Crystal; Space group; System; Functional; Remark; Result
gaseous SiFBr2; -; name: dibromofluorosilyl radical; binary-encounter-Bethe (BEB) theory on Hartree-Fock orbitals with an ωB97M-V threshold; this method missed its lab check; peak total electron-impact ionisation cross-section 10.9 Å²
a bilayer of PtSSe (S-Pt-Se from the bottom) on SnS2 in AbC AcB stacking; -; sites lettered from the bottom, anions in capitals, strained to a common lattice; optB86b-vdW; not checked against measurements; "vacuum-aligned VBM (upper-side vacuum) -5.551 eV; conduction band edge with respect to the vacuum level above the slab -4.647 eV"
Mo3Al; Pm-3n; Ag migration by the vacancy mechanism, on Mo's site, paired with a vacancy of Mo; RPBE on r²SCAN geometries; "not checked against measurements; an upper bound; activation energies built on it missed their lab check"; "migration energy along [010] 3.49 eV; upper-bound activation energy for migration in three dimensions 3.96 eV; highest transition-state energy among the impurity hops, referenced to the ground-state impurity–vacancy complex 2.28 eV"
α-cristobalite SiO2(101) slab bearing 4.9 single silanols (≡Si-OH) per square nanometer of surface; -; band of the O-H stretch of OH bonded to Si (one mode per cell) at the reacting site before the step Hf-O-H* + HfCl4 → Hf-O-HfCl3* + HCl (earlier: HfCl4 binds at O-H and loses Cl as HCl, then H2O replaces the grafted group's Cl with OH, releasing HCl (three times)), supercell cross-section 1.6 nm²; DFT (PBEsol); not checked against measurements; surface-normal component of the infrared intensity per cell 6.7 km/mol
β-Ga2O3; -; niobium-on-gallium substitution, on the octahedral Ga site, q = +1, 1 unpaired e⁻, free-carrier scattering neglected, N_d = 1×10²⁰ cm⁻³; r²SCAN + T-matrix and Boltzmann transport; "this method missed its lab check on dopants that give free carriers; leaves out scattering by the defect's spin or reorientation"; "mean inverse phonon lifetime at 1.5 THz from the defect mass difference alone 0.052 ns⁻¹; mean inverse phonon lifetime at 2 THz from the defect mass difference alone 0.21 ns⁻¹; mean inverse phonon lifetime at 3 THz from the defect mass difference alone 1.4 ns⁻¹; mean inverse phonon lifetime at 4 THz from the defect mass difference alone 8.2 ns⁻¹; mean inverse phonon lifetime at 6 THz from the defect mass difference alone 6.0 ns⁻¹"
Y2O3(111) (bixbyite, fluorinated, bridging F at 3.1 nm⁻²); -; "surface Y atom (bonded to 5 O, and to O of the adsorbate; 1.4 Å below the adsorbate-free surface's top heavy atom) beside reacted acetylacetone (enol) (split into C5H7O2 (on Y) and H (on O)), surface coverage 0.52 nm⁻²"; HSE06 ΔSCF on r²SCAN+rVV10 geometries; "its lab check passed, but had no case like this; its calibration, in a metal, may not carry over; other products may be lower; less sure for a transition metal in a compound"; E_B(Y 3d5/2) (adsorbate-free surface E_vac = 0, calibrated to one experimental line) 161.49 eV
baddeleyite-type HfO2; -; vacancy–barium defect pair (V_O–Ba_Hf), 3-coordinate O site, mean O–Hf bond length 2.08 Å, spin-only moments 0 μB (charge 0) and 1 μB (charge -1); r2SCAN meta-GGA; such values missed their lab check; "reorganisation energy λ for q = 0, starting at the q = -1 equilibrium geometry 1.24 eV; electron–phonon coupling strength (Huang–Rhys factor) in charge state 0, from the geometry of charge state -1 49; effective mode energy in charge state 0, one-dimensional 0/-1 configuration coordinate 21 meV; effective mode energy in charge state -1, one-dimensional 0/-1 configuration coordinate 24 meV"
Zn atom inserted into amorphous Ru46W28N26; -; largest interstitial voids as initial sites, relaxed, arithmetic mean over sites; r2SCAN meta-GGA; "this method missed its lab check; a learned potential made the glass; the glass settled further at some sites; an estimate, as the glass settled further at some sites; single hops understate the barrier to diffusion"; saddle-point energy of the lowest-barrier hop relative to bulk Zn 1.44 eV
Ni2Al3; P-3m1; aluminum vacancy migration, self-diffusion, rich conditions limited only by precipitation of the pure elements or spontaneous vacancies, not by secondary compounds; RPBE on r²SCAN geometries; "the same calculation in r2SCAN missed its lab check; diffusion in real samples may be far faster"; "Q with thermal equilibrium vacancies (Ni-rich limit) 2.42 eV; Q with thermal equilibrium vacancies (Al-rich limit) 3.41 eV"
the reaction SiHOCH3* → CH3O* + SiH* on Si-terminated ZrSi2(021) (axes c < a < b); -; -; rev-vdW-DF2; not checked against measurements; ΔE_rxn (species adsorbed separately) -0.81 eV
MgO; Fm-3m; Sc on Mg's site next to Sc on Mg's site, charge +1, spin 1/2, about D2h symmetry, nucleus: Sc with 6 O at 2.11 to 2.17 Å, part of the defect and with the most spin, mean of 2 alike; r²SCAN on HSE06 geometries; not checked against measurements; ⁴⁵Sc quadrupolar coupling constant C_Q 1.76 MHz
cleavage of the Si–O bond of Si(OH)2F-OH by H3PO4 in the presence of H3O⁺ in water; -; explicit solvation by 3 extra waters, 1 molar etchant in preassociated form, associative channel; ωB97M-V/SMD//B3LYP-D4; this method missed its lab check; "electronic energy of TS3 (Si-O bond cleavage) relative to the separated reactants -22.7 kJ mol⁻¹; product complex (PC) electronic energy relative to infinitely separated reactants -50.9 kJ mol⁻¹"
H transfer to the surface (N(CH3)2* → CH3NCH2* + H*) on the Si-terminated Mo3Si(110) slab with a preadsorbed C layer of 8.9 atoms nm⁻²; -; cell cross-section 1.35 nm^2; optB88-vdW//rev-vdW-DF2; "the same calculation in rev-vdW-DF2 missed its lab check on clean surfaces' barriers; the surface itself rearranges; the barrier may be too high, as the path starts above the reactants' lowest state; the layer rearranges into a higher form than its reference, and a lower one may exist; may include a further rebuilding of the surface"; "activation barrier relative to the adsorbed reactant 1.60 eV; E_a,rev (from separately adsorbed products) 1.13 eV"
near-interface V_N–H defect in the Al2O3/GaN(0001) stack; -; distance from interface 1 1.5 Å, within GaN, (0001) Ga-face in contact with Al2O3; HSE06 hybrid DFT; "one site in one model; the defect moves or rebonds away from this site; includes a wider rearrangement of the stack; the passivant doesn't stay bonded at the defect; its depth differs with its charge; not checked against measurements"; "binding energy of H referenced to interstitial H (5.1 Å into GaN), Fermi energy at the VBM of GaN, positive = bound 0.29 eV; E_b (positive = bound) vs. H_i at 5.1 Å depth in GaN, E_F = (E_V + E_C)/2 of GaN 0.55 eV"
F-43m InP host with arsenic incorporated at 3.12% of the phosphorus lattice positions (6.1×10²⁰ cm⁻³); -; regular array of uncharged dopant atoms, r2SCAN+rVV10-optimized cell of the undoped host, spin-orbit effects omitted; HSE06 on r²SCAN geometries; not checked against measurements; "VBM shift upon doping, with host-core alignment 0.017 eV; Bloch character retained by the valence band edge 100 %; VBM weight on As 3.1 %; doping-induced conduction band edge shift (aligned at the host cores) 0.000 eV; unfolded spectral weight of the conduction band minimum 100 %; CBM weight on As 1.4 %"
transition state for the gas-phase protolysis reaction SiCl4 + (CH3)2NNH2 → SiCl3NHN(CH3)2 + HCl; -; on the S = 0 spin surface; ωB97X-D3(BJ); -; "r(Si–Cl) for the bond being broken 2.86 angstrom; Mayer bond index of the breaking Si···Cl bond 0.33; r(H–N) for the bond being broken 1.09 angstrom; Mayer bond index of the breaking H···N bond 0.72; bond-forming Si···N distance 1.84 angstrom; Si–N Mayer bond order (forming bond) 0.93"
As vacancy with extra S near the As-terminated In0.5Ga0.5As(001)/Al2O3 interface; -; d = 1.1 Å into In0.5Ga0.5As, interface 1: upper As-term. In0.5Ga0.5As(001)/Al2O3; r2SCAN meta-GGA; "one site in one model; not checked against measurements"; "E_bind of S (isolated-atom reference, positive = stable against loss of the atom), same charge +1 with and without the atom 5.44 eV; binding energy of S in the p-type limit (E_F at the In0.5Ga0.5As VBM, free-atom reference, positive if bound) 5.44 eV; E_bind(S) (isolated-atom reference, exothermic positive, E_F at midgap of In0.5Ga0.5As) 5.44 eV; E_bind(S) (isolated-atom reference, exothermic positive, E_F = E_CBM of In0.5Ga0.5As) 5.44 eV"
HfSiO4; I41/amd; Ti on Hf's site next to a vacancy of Hf, charge 0, atom: O with 1 O at 1.49 Å and 1 Si at 1.70 Å, 1.9 Å from the defect; PBEsol ΔSCF on r²SCAN geometries; "such values missed their lab check; less sure, as charge may have moved towards the hole"; O 1s core-level shift (CLS) referenced to the ideal bulk crystal 1.61 eV
amorphous indium-zinc oxide (2:1 In:Zn); -; "H atom (neighbours In at 1.99 Å (which has 5 O), In at 2.06 Å (5 O); nearest O at 2.58 and 2.63 Å) at interstitial H (charge -1; as H on metal; nearest metals In at 2.0 Å, In at 2.1 Å, In at 2.8 Å, In at 3.0 Å and Zn at 3.0 Å)"; r2SCAN meta-GGA; "such values missed their lab check, which had only other elements; a learned potential made the glass; usually not the lowest form at this charge; includes a lasting rearrangement of the glass"; "²H quadrupole coupling constant C_Q 0.044 MHz; quadrupole asymmetry parameter η 0.07"
β-Si3N4(0001) covered with OH (6.0 nm⁻²) and NH (6.0 nm⁻²); -; band of the antisymmetric N-C stretch of CH3 bonded to N (3 modes per cell) at the reacting site after the step O-H* + Hf(NMe2)4 → O-Hf(NMe2)3* + HNMe2, supercell cross-section 1.5 nm²; rev-vdW-DF2; "such values missed their lab check in r2SCAN+rVV10; the product may have lower forms"; harmonic freq. (intensity-weighted avg.) 1151 1/cm
ordered In0.125Al0.875N; Cm; niobium-on-aluminum substitution, alloy with ordered site occupancy, 4b crystallographic site with 4 adjacent nitrogen atoms, 1.90 Å away on average; DD-RSH-CAM; -; free-to-bound emission linewidth at 300 K (hole capture in charge state +1) 0.65 eV
In2O3 glass; -; reaction In-O + HBr → In-Br + H-O of one molecule with one In-O bond, one representative scissile bond (2.19 Å), attacked In centre bound to 6 O, leaving-group O bound to 4 In at 97°, 98° and 99° to the scissile bond; PBE0-D3(BJ) on r²SCAN+rVV10 geometries; a learned potential made the glass; calculated band gap at Γ of the host cell before the molecule is added 2.79 eV
yttrium at the coincidence-lattice interface of copper (111) with the nitrogen-terminated (111) face of TiN; -; Γ = 1/0.66 atoms/nm², 4:3 interface supercell, twisted by 30°, TiN lattice strained -2.4% and -2.4%; r2SCAN meta-GGA; "this method missed its lab check; an idealized interface, with no sites tried inside the TiN; may depend strongly on the coverage; the two sides sheared, so it depends on the coverage"; "effect of solute on work of separation, per solute atom, Rice-Wang (positive = cohesion-enhancing, negative = embrittling), TiN-side fracture surface carrying the solute -3.26 eV; change in work of separation per unit area, solute on the TiN fracture surface -0.79 J m⁻²"
pristine titanium (0001) substrate; -; "surface Ti atom (bonded to 11 Ti, and to Mo and Cl of the adsorbate; 0.3 Å below the adsorbate-free surface's top heavy atom) beside the adsorbed product of the step MoCl5 → MoCl4* + Cl*, surface coverage 0.84 nm⁻²"; r²SCAN on r²SCAN+rVV10 geometries; the product may have lower forms; "ground-state QTAIM charge of Ti 0.29 e; final-state partial charge on Ti from Bader analysis, including the charge of the core hole -0.37 e"